Simulation summary

Cd0.5Mg0.5SiAs2 in I-42d, random-alloy phase | HSE06 hybrid DFT | calculated bandgap bowing coefficient b 0.10 eV
ZnGe0.357Si0.643As2 in I-42d, random-alloy phase | HSE06 hybrid DFT | calculated bandgap bowing coefficient b 0.26 eV
ZnSn0.125Si0.875P2 in I-42d, random alloy | HSE06 hybrid DFT | calculated bandgap bowing coefficient b 0.35 eV